{"compound": "reaction CCHCHCCHCHCH2CO* + O* → CCHCHCCHCHCHCO* + OH* on the Rh(211) surface", "method": "RPBE//rev-vdW-DF2", "remark": "not checked against measurements", "reaction energy (each species adsorbed separately) [eV]": -0.17}
{"compound": "Ti(NH2)I2(ads) → Ti(NH2)I(ads) + I(ads) on TiN(100) with mixed N/Ti termination", "method": "optB88-vdW//rev-vdW-DF2", "remark": "this method puts whole depositions too far uphill", "reaction energy (each species adsorbed separately) [eV]": 0.54}
{"compound": "SiCH3* + H* → CH4* + Si* on Ru(0001)", "method": "optB88-vdW//rev-vdW-DF2", "remark": "not checked against measurements", "reaction energy (each species adsorbed separately) [eV]": 0.71}
{"compound": "clean (001) surface of silicon with 2×1 periodicity", "system": "reaction Si3H8(g) → SiH(SiH3)2* + H* (dissociative adsorption) at neighbouring atoms of two dimers in one row (bare Si and bare Si), A = 2.36 nm² per surface cell", "method": "r2SCAN+rVV10", "remark": "not checked against measurements; a state with two lone dangling bonds may have a lower, spin-polarized form", "reaction energy (from the separated reactants to the product) [eV]": -2.59}
{"compound": "the reaction CHNH* → HCN* + H* on Hf/N-terminated HfN(100)", "method": "r2SCAN+rVV10//rev-vdW-DF2", "remark": "not checked against measurements; the program warned about an electronic state", "reaction energy (each species adsorbed separately) [eV]": -0.16}
{"compound": "aminated m-HfO2(001) (3.8 bridging NH2/nm², 3.8 bridging OH/nm²)", "system": "etch step *Hf + *NH2 + HBr(g) → *Hf-Br + NH3(g) (HBr turning NH2 into NH3), surface area of 1.06 nm² per cell", "method": "ωB97M-V//r2SCAN+rVV10", "remark": "not checked against measurements; the surface is metastable, as it has a lower form", "reaction energy (from the separated reactants to the separated products) [eV]": -0.24, "reaction energy (from the separated reactants to the separated products, at the best site found) [eV]": -0.53, "reaction energy (from the separated reactants to the adsorbed products, before desorption) [eV]": -1.52}
{"compound": "hydroxylated (0001) surface of α-Al2O3 with a bridging OH density of 15.3 nm⁻²", "system": "reaction O-H* + O-AlMe(OiPr)* → (O)2Al(OiPr)* + CH4 (later ligand exchange; following O-H* + AlMe2(OiPr) → O-AlMe(OiPr)* + CH4; the grafted Al is bonded to one O and one OH of the surface), A = 1.37 nm² per surface cell", "method": "r2SCAN+rVV10", "remark": "not checked against measurements", "reaction energy (to the separated products) [eV]": -0.50, "reaction energy (to the adsorbed products, before desorption) [eV]": -0.72, "desorption energy of the gaseous product [eV]": 0.22}
{"compound": "amorphous SiO2 with one OH group to six Si (modelled as Si36O75H6)", "system": "reaction Si-O + H2O → Si-OH + H-O of one molecule with one Si-O bond, at one 1.62 Å bond picked as typical, with the attacked Si bonded to 4 O, and the leaving O to 2 Si at an angle of 131° to the bond", "method": "r2SCAN+rVV10", "remark": "this method missed its lab check on reaction energies; the glass is a bond-switching model", "reaction energy (from the free gas and the empty glass, negative if favourable) [eV]": 0.41}
{"compound": "reaction Mo(Cp)* → Mo* + (Cp)* on Si-terminated Mo3Si(110)", "method": "r2SCAN+rVV10//rev-vdW-DF2", "remark": "this method puts whole depositions too far uphill", "reaction energy (each species adsorbed separately) [eV]": 2.29}
{"compound": "reaction of adsorbed H2O with adsorbed O to form 2 adsorbed OH on aluminum-terminated RuAl(100)", "method": "r2SCAN+rVV10//rev-vdW-DF2", "remark": "not checked against measurements", "reaction energy (each species adsorbed separately) [eV]": -1.04}
{"compound": "the reaction CH2CN* → CHCN* + H* on Cu(111)", "method": "r2SCAN+rVV10//rev-vdW-DF2", "remark": "not checked against measurements", "reaction energy (each species adsorbed separately) [eV]": 0.32}
{"compound": "Ta(CH2)* → Ta* + CH2* on the Al-terminated (110) surface of Al3Ta", "method": "r2SCAN+rVV10//rev-vdW-DF2", "remark": "this method puts whole depositions too far uphill", "reaction energy (each species adsorbed separately) [eV]": 0.83}